Simulation summary

Compound & Symmetry & Method & Formation energy from the elements [eV atom⁻¹] \\
\hline
HfTaSi2 & P4/mmm & DFT-PBEsol & -0.33 \\
ordered Ba0.5Ca0.5C2N2S2 & C2 & DFT-r2SCAN & -0.59 \\